DFT results

r2SCAN+rVV10 gives single Cd atom on freestanding monolayer 1H-MoSe2 with one Mo and three adjacent Se atoms removed from the upper face (initial adsorption site, atom arriving from below) a Bader charge of Cd of 0.44 e, a Hirshfeld spin moment of Cd of 0.00 μB, a total magnetic moment of 0.0 μB, a shortest Cd–Se distance d_min of 2.67 angstrom and a shortest Cd–Mo distance d_min of 2.83 angstrom.
r2SCAN meta-GGA gives vacancy-mediated Cd diffusion in rhodium monosilicide in Pnma (substitutional on the Si site, paired with a Si vacancy, b < a < c setting) a Bader charge on Cd at the saddle point of 0.32 e, a μ(Cd) at the transition state of 0 μB, a relaxation volume ΔV_rel at the transition state of 6.8 Å^3, a shortest Cd–Si separation in the transition-state geometry of 2.45 angstrom and a shortest Cd–Rh separation in the transition-state geometry of 2.52 angstrom.
r2SCAN meta-GGA gives interstitial Cd diffusion in Ta4N5 in I4/m a cadmium Bader net charge in the minimum-energy state of 1.09 e, a μ(Cd) in the lowest-energy state of 0 μB, a defect-induced volume change upon relaxation, lowest-energy state of 11.3 Å^3 and a shortest Cd-N distance in the lowest-energy state of 2.25 angstrom.
r2SCAN meta-GGA gives one excess Cd atom in TiTaN2 in I4_1/amd (ordered alloy, kick-out configuration on the Ta site) a Bader charge on Cd of 1.07 e, a magnetic moment on the Cd atom of 0 μB, an Ω_rel of 29.0 Å^3, a closest Cd-N contact of 2.13 angstrom and a closest Cd-Ti contact of 2.54 angstrom.
r2SCAN meta-GGA gives a Cd dopant on a Ta site (Cd(Ta)) in tantalum diboride in P6/mmm a Bader charge on Cd of 0.90 e, a magnetic moment on the Cd atom of 0 μB, an Ω_rel of 4.5 Å^3, a closest Cd-B contact of 2.47 angstrom and a closest Cd-Ta contact of 3.09 angstrom.
r2SCAN meta-GGA predicts that vacancy-mediated Cd diffusion in molybdenum monocarbide in P-6m2 (substitutional on the Mo site, paired with V_Mo) has a Bader charge on Cd at the saddle point of 0.62 e, a μ(Cd) at the transition state of 0 μB, a relaxation volume ΔV_rel at the transition state of 3.7 Å^3, a shortest Cd–C separation in the transition-state geometry of 2.19 angstrom and a shortest Cd–Mo separation in the transition-state geometry of 2.55 angstrom.
r2SCAN meta-GGA gives Cd migration by the vacancy mechanism in V2N in P-31m (on V's site, paired with a vacancy of V) a cadmium Bader net charge in the minimum-energy state of 0.34 e, a μ(Cd) in the lowest-energy state of 0 μB, a defect-induced volume change upon relaxation, lowest-energy state of 3.3 Å^3, a shortest Cd-N distance in the lowest-energy state of 2.25 angstrom and a shortest Cd-V distance in the lowest-energy state of 2.61 angstrom.
r2SCAN meta-GGA gives an extra Cd atom in porous organosilicate glass (SiCOH) with two methyl groups to three Si (charge +1, mean over cells' lowest sites) (remark: the glass is a bond-switching model) a Bader charge of Cd of 0.82 e and a total magnetic moment of 1 μB.
r2SCAN+rVV10 predicts that isolated Cd atom on defective free-standing ML 1T-PtS2 (one V_S, upper S sublayer) (initial adsorption site, atom arriving from below) has a Bader charge of Cd of 0.42 e, a Hirshfeld spin moment of Cd of 0.00 μB, a total magnetic moment of 0.0 μB and a shortest Cd–S distance d_min of 2.85 angstrom.
r2SCAN meta-GGA predicts that a Cd dopant on a Ti site (Cd(Ti)) in titanium trialuminide in I4/mmm has a Bader charge on Cd of -0.60 e, a magnetic moment on the Cd atom of 0 μB, an Ω_rel of 7.4 Å^3 and a closest Cd-Al contact of 2.77 angstrom.